| Compound | System | Functional | Remark | Result |
|---|---|---|---|---|
| O monovacancy close to the am-Al2O3/beta-Ga2O3(-201) heterointerface | distance to interface 1 = 3.4 Å, in a-Al2O3, Al coordination number 3 | DFT-HSE06 | one site in one model; a lower structure may be missing; this method missed its lab check | ε(+2/0) − E_VBM(β-Ga2O3) 4.06 eV; transition level below conduction band of β-Ga2O3 (+2/0) 0.14 eV; ε(+2/0) − E_VBM, a-Al2O3 3.38 eV; depth of the (+2/0) defect level below the conduction band edge of amorphous Al2O3 2.06 eV |
| O vacancy with 2 N in place of 2 O beside it near the interface of amorphous SiO2 on β-Ga2O3(-201) | 1.0 Å into β-Ga2O3 from interface 1 | TASK | one site in one model; one charge is only metastable; the defect moves or rebonds away from this site; includes a wider rearrangement of the stack; the same calculation in HSE06 missed its lab check | ε(0/-1) − E_VBM(β-Ga2O3) 5.22 eV |